Computed values

Within r2SCAN, a pair of carbon and nitrogen interstitials in Ir (iridium) (No. 225) (108-atom host supercell) is found to have a C–N interatomic distance (most energetically favourable geometry identified) of 4.19 angstrom.